Computed values

Q: What does r²SCAN give for the Al6Co3Ni2Rh(001) surface (C2/m) (thickness t = 6.1 Å)?
A: The average DOS within approximately ±0.2 eV of the Fermi level is 0.407 states/eV per atom, the spin polarization near the Fermi level is 1.89 % and the largest local magnetic moment (spin contribution) is 1.216 μ_B.

Q: What does r²SCAN give for Sb substituting for Te (SbTe) (next to 3 Ba, 2 Ca and 1 Sr) in Ba2CaSrTe4 (P2/m) (sublattice concentration 1/16)?
A: The lattice parameter a is 8.379 angstrom, the unit-cell edge length b is 4.825 angstrom, the unit-cell parameter c is 8.291 angstrom, the average nearest-neighbor distance at the 6-coordinate dopant site is 3.433 angstrom and the relative change in mean atomic volume is 0.211 %.

Q: What does HSE06 give for the Pd2Si2Sr(100) surface (I4/mmm) (thickness t = 4.3 Å) (remark: doubtful)?
A: The average DOS within approximately ±0.2 eV of the Fermi level is 0.501 states/eV per atom.

Task: estimate the r²SCAN+rVV10 result for a neutral Ni vacancy in NbFeNiGa (I-4m2) (32-atom cell, from the pure elements) (remark: doubtful: it includes the strain energy of another functional's geometry).
Answer: formation energy E_f 1.22 eV

Task: estimate the mBEEF result for Pt substituting for Cu (PtCu) in Cu2GaTi (Fm-3m) (sublattice concentration 1/16) (remark: doubtful: it includes the strain energy of another functional's geometry).
Answer: energy of substitution -1.45 eV

Task: estimate the HSE06 result for neutral Pd on the La site (PdLa) (next to 12 Si) in La2PdSi3 (P6/mmm) (24-atom supercell).
Answer: average DOS within approximately ±0.4 eV of the Fermi level 0.358 states/eV per atom

Q: What does r²SCAN give for Ta substituting for Ti (14-fold site) in Ti3NbMn4 (Pmmm) (1 in 12)?
A: The average DOS within approximately ±0.4 eV of the Fermi level is 0.975 states/eV per atom.

Q: What does rev-vdW-DF2 give for an atomically thin sheet of Ga2InSeTe2 (Cm) (number of layers: 1)?
A: The electron affinity (EA) is 3.99 eV.

Task: estimate the PET-OMAD-S (machine-learned potential) result for Na substituting for K (NaK) in K2Te3 (Pnma) (sublattice concentration 1/24) (remark: doubtful: it relaxed to a cell whose proportions differ from the given one's by over 8%).
Answer: energy of substitution 0.50 eV

Task: estimate the PET-MAD-S 1.6 (machine-learned potential) result for Br3FrRb2 (P-3m1).
Answer: atomic volume 45.1 Å³/atom

Task: estimate the HSE06 result for the GeTe2(001) surface (C2/c) (thickness t = 17.2 Å).
Answer: theoretical Eg^dir 1.122 eV

Q: What does PBEsol give for the (010) face of scotlandite (O3PbS) (thickness t = 5.3 Å)?
A: The ionization energy is 6.19 eV.

Task: estimate the MS-B86bl result for a (11-20) thin film of Au4MgYZn2 (around 9 Å in thickness).
Answer: average DOS within approximately ±0.2 eV of the Fermi level 0.447 states/eV per atom

Q: What does PBEsol give for Gd substituting for Sr (GdSr) in O3SiSr (Pm-3m) (sublattice concentration 1/8)?
A: The lattice parameter a is 3.668 angstrom, the average nearest-neighbor distance at the 12-coordinate dopant site is 2.557 angstrom and the relative change in mean atomic volume is 1.355 %.

Task: estimate the HSE06 result for the Au8Pd2Y(100) surface (C2/m) (thickness t = 14.4 Å).
Answer: theoretical Eg 0.00 eV

Task: estimate the PBEsol result for Bi2ClGdO4 (P4/mmm).
Answer: largest local magnetic moment (spin contribution) 6.775 μ_B

Task: estimate the r²SCAN result for K substituting for Ba in Ba2Nb5O9 (P4/mmm) (1 in 4).
Answer: lattice parameter a 4.161 angstrom, unit-cell parameter c 12.26 angstrom, average nearest-neighbor distance at the 12-coordinate dopant site 2.926 angstrom and relative change in mean atomic volume -0.745 %

Task: estimate the r²SCAN+D4 result for the Cu3InSe4(100) surface (I-42m) (thickness t = 5.6 Å).
Answer: electron affinity (EA) 4.30 eV

Q: What does r²SCAN give for Hf6Co4Cu5Au (Amm2)?
A: The average DOS within approximately ±0.4 eV of the Fermi level is 0.678 states/eV per atom and the mixing energy relative to Hf3Co2Au3 and Hf3Co2Cu3 in the P-62m structure is -4.034 meV/atom.

Q: What does HSE06 give for the CrB-type SiY(001) surface (thickness t = 11.4 Å) (remark: doubtful: it includes the strain energy of another functional's geometry)?
A: The surface energy per unit area is 1.23 J m⁻².

Task: estimate the r²SCAN result for the neutral Ar interstitial (Ar_i) in Cd3K2P4Sn (P1) (30-atom supercell).
Answer: maximum host-atom displacement 0.645 angstrom

Q: What does r²SCAN+D3(BJ)-ATM give for LaRhSn2 (Cmcm)?
A: The formation enthalpy is -0.86 eV per atom.

Q: What does CAM-B3LYP give for Cd4Se6Si (Cc)?
A: The theoretical widest DOS gap near the Fermi level EF is 4.375 eV and the theoretical energy of the lowest unoccupied state relative to the highest occupied state is 4.375 eV.
As measured, it has a band gap of 1.95 eV (monoclinic).

Q: What does r²SCAN give for the CaGa4Ti2(100) surface (I4/mmm) (thickness t = 6.8 Å)?
A: The surface energy per unit area is 1.48 J m⁻².

Q: What does rev-vdW-DF2 give for a neutral missing Nb atom (VNb) (site 3 of 5) in AlNb14Ti (P4/mmm) (32-atom supercell)?
A: The average DOS within approximately ±0.4 eV of the Fermi level is 1.231 states/eV per atom.

Q: What does r²SCAN give for Re substituting for Mo (ReMo) in wolframite-type MoNiO4 (sublattice concentration 1/4) (remark: not the ground state)?
A: The total spin magnetic moment of the cell is 7 μ_B and the largest local magnetic moment (spin contribution) is 1.629 μ_B.

Q: What does HSEsol give for YLuO3 (Pnma)?
A: The median energy of optical transitions is 10.38 eV.

Q: What does HSEsol give for the BaPdS2(110) surface (Cmcm) (thickness t = 11.3 Å)?
A: The electron affinity (EA) is 2.59 eV.

Task: estimate the r²SCAN result for the (100) surface of Ga4GeSb2Te (I-42m) (9.0 Å film).
Answer: ionization energy 4.43 eV

Q: What does HSE06 give for Sb substituting for P (SbP) (next to 2 P) in HgP2 (P43212) (sublattice concentration 1/32)?
A: The energy of substitution is 0.61 eV.

Q: What does PET-OMat-S (machine-learned potential) give for Ag3Pt2Cu3 (C2/m)?
A: The GH is 41.69 GPa, the E_VRH is 113.7 GPa, the frequency of the highest optical mode at Γ in the computed cell is 231.8 cm⁻¹, the mixing energy relative to Pt5Cu3 and Ag5Cu3 in the R-3m structure is 12.99 meV/atom, the polycrystalline Poisson's ratio ν (Hill average) is 0.364 and the polycrystalline longitudinal sound velocity is 3.957 km/s.

Q: What does r²SCAN give for SiTaZr (P4/nmm)?
A: The formation enthalpy is -0.76 eV per atom.